Simulation summary

non-crystalline InGaZnO4 formed by cooling at 3 kelvin per picosecond, 24 In atoms, no defects, quench #8 / r2SCAN with semicore states (remark: such values missed their lab check, which had only other elements; a learned potential made the glass) / all-site mean magnitude of C_Q (e²qQ/h) for ¹¹⁵In: 247 MHz / average absolute ¹¹⁵In NQCC (C_Q) across the 9 sites bonded to 5 O atoms: 251 MHz / average absolute ¹¹⁵In NQCC (C_Q) across the 15 sites bonded to 6 O atoms: 244 MHz